Computed values

## InGaAl2O6 (C2/c)
MACE-MPA-0+D3(BJ) (machine-learned potential) results
remark: without LO-TO splitting
highest zone-center phonon frequency: 844 cm-1

## D024 ZrPd3 (P63/mmc)
r²SCAN+SOC results
density of states within about 0.4 eV of the Fermi level: 0.186 states/eV per atom

## In7AlAs5Sb3 (Pm), In_i^0, 32-atom simulation cell, with respect to the elemental phases
SCAN+rVV10 results
remark: doubtful: it includes the strain energy of another functional's geometry
formation energy: 2.22 eV

## Au2SiTe4, slab cut parallel to the (101) plane, thickness ≈ 10 Å, indices referred to the ordered cell
MVS results
density of states within about 0.2 eV of the Fermi level: 0.592 states/eV per atom

## LiTaRuSi (F-43m), (110) surface plane, slab thickness = 6.4 Å
HSE06 results
calculated band gap: 0.00 eV

## alpha-TiCr2
MS0 results
density of states within about 0.4 eV of the Fermi level: 0.626 states/eV per atom

## TlAt (Fm-3m), (001) surface plane, slab thickness = 14.0 Å
LDA results
electron affinity: 3.52 eV

## Ta5Ni8 (R-3m), (10-11) surface plane, slab thickness = 12.2 Å
vdW-DF3-opt2 results
work function: 4.77 eV